## gaseous HfS, name: hafnium monosulfide
ωB97M-V without VV10//ωB97X-D3(BJ) results
remark: not checked against measurements
mean static electronic polarizability ⟨α⟩: 14.9 Å^3

## electron-impact ion-pair formation from gas-phase WF₅(NCO) giving WF₄(NCO)⁺ and F⁻
r2SCAN-D4//ωB97X-D3(BJ) results
remark: not checked against measurements
Eth (thermochemical, 0 K): 10.01 eV

## a free-standing (111) film of 5 cation layers cut from polar orthorhombic (Pca21) ZrO2, polar axis c, at -3% biaxial strain, with 1 × (OH⁻ added on the positive face and H⁺ added on the negative face) per 43 Å² cell
r2SCAN on r2SCAN+rVV10 geometries results
remark: not checked against measurements
surface energy σ (mean of both faces, relative to the equally strained crystal and free H2O at 0 K): 0.77 J m⁻²
energy relative to the bulk monoclinic (P21/c) phase without strain and free H2O at 0 K: 347.9 meV per cation
bulk energy difference ΔE (equally strained parent crystal minus unstrained monoclinic P21/c): 140.7 meV per cation

## adsorbate-free Mo (110) facet, C atom (in C5H13O2Si; bonded to 3 H and C) of reacted Si(nPr)(OMe)3 (split into C5H13O2Si (on Mo) and CH3O (on Mo)), surface concentration Γ = 0.65 nm⁻²
PBEsol ΔSCF on r2SCAN+rVV10 geometries results
remark: its lab check passed, but had no case like this; other products may be lower
Fermi-referenced C 1s XPS binding energy calibrated to a single measured peak: 284.82 eV

## gaseous Sb(OMe)2, name: dimethoxoantimony
ωB97M-V//ωB97X-D3(BJ) results
remark: not checked against measurements
vertical ionization potential: 7.64 eV
adiabatic IE: 7.02 eV
electron affinity (vertical): 0.94 eV
adiabatic EA: 1.20 eV
vertical detachment energy (VDE) of the anion: 1.34 eV

## gas-phase DEA pathway of RuH(PF₃)₂ with RuH(PF₃)⁻ as the ionic fragment and PF₃ as the neutral fragment
r2SCAN-D4//ωB97X-D3(BJ) results
remark: not checked against measurements; an electronic state is unsure
Eth (thermochemical, 0 K): 0.52 eV

## *SiHCl → *SiH + *Cl over Co(0001)
RPBE//rev-vdW-DF2 results
remark: not checked against measurements
ΔrE for separately adsorbed species: -0.38 eV

## gas-phase reaction SnHI3 → SnHI2 + I
a collision-limit estimate on ωB97M(2)//PBE0-D3(BJ) results
remark: not checked against measurements
log10 of the upper limit to the high-pressure-limit rate constant (s⁻¹) at 200 °C: -9.8
log10 of the upper limit to the high-pressure-limit rate constant (s⁻¹) at 300 °C: -5.1
log10 of the upper limit to the high-pressure-limit rate constant (s⁻¹) at 400 °C: -1.7

## α-In₂Se₃ bilayer with outward-facing fourfold-coordinated sides along the AbBcA BaCcB → AbBcA CbAaC sliding path, out-of-plane pressure of 8 GPa, stacking labeled bottom to top, anions in uppercase
optB86b-vdW results
remark: not checked against measurements; rough, as the gap is nearly or fully closed; a layer's own planes slip at some shifts, so it may keep its form only by symmetry; the stacking is a saddle in r2SCAN+rVV10 once the layers' own planes may shear
change in the electrostatic potential jump, upper minus lower vacuum: -154.9 mV
switchable 2D polarization (half the absolute change in out-of-plane dipole moment per unit area): 0.686 pC/m

## hydrogenated amorphous silicon carbide (SiC:H) with 42% H (modelled as Si40C44H60), reaction Si-Si + HF → Si-F + H-Si of one molecule with one Si-Si bond, mean over 3 typical bonds
PBE0-D3(BJ) on r2SCAN+rVV10 geometries results
remark: barely checked against measurements; the glass is a bond-switching model; probably about 0.2 eV too low, to judge by coupled cluster on molecules; many such bonds gave no path; at some sites the attacked bond doesn't fully break
transition-state energy relative to the gas-phase molecule and pristine glass: 1.80 eV
ΔE‡ relative to the molecule's lowest minimum beside the bond: 2.14 eV

## a-In-Ga-O (In:Ga = 1:5) containing an Cl_i defect, charge -1, as a chloride ion, with Cl bonded to Ga at 2.27 Å, Ga at 2.60 Å
DFT-r2SCAN results
remark: a learned potential made the glass
highest harmonic wavenumber of the defect with the host atoms frozen: 321 cm^-1
q_Bader of that Cl: -0.67 e

## diffusion of Zn along the fcc Cu Σ5 (210)[001] symmetric tilt GB
DFT-PBEsol results
remark: the same calculation in r2SCAN missed its lab check; may depend on the cell's width
migration energy of the Zn–vacancy pair on Cu sites along [001]: 0.53 eV
Em(Zn_i) along [12̄0], interstitial or interstitialcy: 0.94 eV

## NiSi(010) surface step CHOH(ad) → COH(ad) + H(ad) (Ni/Si-terminated, cell edges b < a < c)
r2SCAN+rVV10//rev-vdW-DF2 results
remark: not checked against measurements
ΔrE for separately adsorbed species: 0.30 eV

## ZB GaAs, Au substitutional on Ga
r2SCAN with HSE06 band edges results
lower limit of the stable charge states: -2 e

## OH-terminated amorphous HfO₂ (6.7 OH nm⁻²), reaction C2H5O* + H2 → EtOH + H* at a full inhibitor layer of ethanol (bound by EtOH + OH* → C2H5O* + H2O; 5.9 per nm²), 1.19 nm² supercell
r2SCAN+rVV10 results
remark: this method missed its lab check on layers' densities and losses; one patch of a glass that a learned potential made; the reference surface relaxed to a lower form
energy barrier with respect to the adsorbed state: 1.17 eV
ETS − E(separated reactants): 1.03 eV
final-state energy with products adsorbed, relative to reactants at infinite separation: 0.93 eV
ΔEr for non-interacting reactants going to non-interacting products: 1.65 eV
energy of desorption of the volatile product: 0.72 eV

## Al₂O₃ [R3̄c, rhombohedral], corundum structure, uniaxial tension along [101̄1̄], all other stress components relaxed
DFT-r2SCAN results
remark: not checked against measurements
engineering strain corresponding to the ideal tensile strength: 10 %

## surface step SiH₃OC(CH₃)(CHC(CH₃)(O))* → SiH₂OC(CH₃)(CHC(CH₃)(O))* + H* on the Rh(111) surface
harmonic transition-state theory on r2SCAN+rVV10//rev-vdW-DF2 results
remark: the same calculation in rev-vdW-DF2 missed its lab check on barriers; the path may rise further; the barrier may be far too high, as the path may not begin at the reactant's lowest pose; it probably has a faster way to split; only an estimate, as no saddle converged; the slab's lower magnetic state isn't used; a reactant or product has no intact minimum; further bonds break past the saddle
base-10 logarithm of the reactive sticking coefficient at 300 °C: 0.0

## WC [P6̄m2, hexagonal], slip by 1/3[21̄1̄0] on the (011̄0) plane
DFT-r2SCAN results
length of the slip vector, b: 2.913 angstrom

## a-InGaZnO₄ model prepared by cooling at 270 K/ps, Zn atom (bonded to 4 O and 1 H; to 4 O without the defect; 1.79 Å from the defect) at interstitial H (charge -1; as H on metal; nearest metals Zn at 1.6 Å, Zn at 1.8 Å, In at 2.7 Å, Zn at 3.2 Å and Zn at 3.6 Å)
LAK on r2SCAN geometries results
remark: such values missed their lab check; a learned potential made the glass; the structure isn't a minimum in HSE06; usually not the lowest form at this charge
C_Q(⁶⁷Zn): 17.8 MHz

## amorphous indium gallium zinc oxide with an atomic ratio of In:Ga:Zn = 1:2:1, O atom (bonded to 1 In and 2 Ga; 2.78 Å from the defect) at interstitial H (charge +1; as a hydroxyl; nearest metals Zn at 2.3 Å, Ga at 2.5 Å, In at 2.7 Å, Zn at 2.8 Å and Ga at 3.0 Å)
LAK on r2SCAN geometries results
remark: such values missed their lab check; a learned potential made the glass; includes a lasting rearrangement of the glass
C_Q(¹⁷O): 4.29 MHz

## brookite TiO2 with 2 Al for Ti and 1 O vacancy in 16 formula units, one quasi-random cell, stress-free
r2SCAN+rVV10 results
remark: this method missed its lab check; these methods wrongly put other TiO2 phases below rutile; the brookite cell's phonons weren't tested
relative phase energy E − E(rutile): -7.0 meV per formula unit

## the aqueous reaction H3PO4 + H4O4Si2 (SMILES O[Si]1(O)O[SiH2]O1) → Si(OH)2(OSiH2OH)(OP(O)(OH)2), undissociated molecules at 1 mol/L in pure water, no explicit solvent
DLPNO-CCSD(T)/CBS//B3LYP-D4 plus ωB97M-V/SMD solvation results
remark: checked against only a few measurements
G(products) − G(reactants) at 25 °C: -84.5 kJ/mol

## reaction Ta((CH3)3CN)(N(CH3)2)2* → Ta((CH3)3CN)(N(CH3)2)* + N(CH3)2* on Si-terminated TaSi2(10-12)
r2SCAN+rVV10//rev-vdW-DF2 results
remark: this method puts whole depositions too far uphill
ΔrE for separately adsorbed species: -0.71 eV

## otherwise hydrogen-saturated 2×1 silicon (001) surface, band of the symmetric C-H stretch of CH3 bonded to Ge (one mode per cell) at the reacting site after the step SiH3CH3(g) → SiH3* + CH3* (at the two atoms of one dimer (bare Ge and bare Ge)), cell area 2.4 nm²
DFT-PBEsol results
remark: the product may have lower forms
average length of the bonds undergoing the stretching vibration: 1.101 angstrom